Calculated properties

At the HSE06 level, interstitial N in gamma-Ge3N4 in Fd-3m (remark: further charges may be stable) shows a (+1/+3) thermodynamic transition level above the valence band edge of 1.15 eV, a (+1/+3) thermodynamic transition level below the conduction band edge of 2.29 eV, a (0/+1) thermodynamic transition level above the valence band edge of 1.69 eV, a (0/+1) thermodynamic transition level below the conduction band edge of 1.75 eV, a (-1/0) thermodynamic transition level above the valence band edge of 2.20 eV and a (-1/0) thermodynamic transition level below the conduction band edge of 1.24 eV. At the PBE0 level, substitutional Mg on the Hf site paired with substitutional W on the Hf site in monoclinic hafnium oxide in P2₁/c shows a (-1/0) thermodynamic transition level above the valence band edge of 3.67 eV, a (-2/-1) thermodynamic transition level above the valence band edge of 4.38 eV and a (-3/-2) thermodynamic transition level above the valence band edge of 5.75 eV. At the HSE06 level, substitutional Y on the Th site in beta-thorium tetrachloride (remark: further charges may be stable) shows a (-1/0) thermodynamic transition level above the valence band edge of 0.72 eV and a (-1/0) thermodynamic transition level below the conduction band edge of 4.60 eV. According to HSE06, the S self-interstitial in tetragonal silver gallium sulfide has a (0/+1) thermodynamic transition level above the valence band edge of 0.35 eV and a (0/+1) thermodynamic transition level below the conduction band edge of 1.92 eV.